Q: What does r²SCAN+rVV10 give for the reaction Ta-N + H2 → Ta-H + H-N of one molecule with one Ta-N bond in amorphous Ta3N5 (at one 2.2 Å bond picked for a low transition state, with the attacked Ta bonded to 6 N, and the leaving N to 4 Ta at angles of 96°, 98° and 160° to the bond) (remark: a learned potential made the glass)?
A: The zero-point correction ΔE$_{ZPE}$ for the intact molecule adjacent to the bond before reaction (vs. isolated molecule and pristine glass) is 0.15 eV.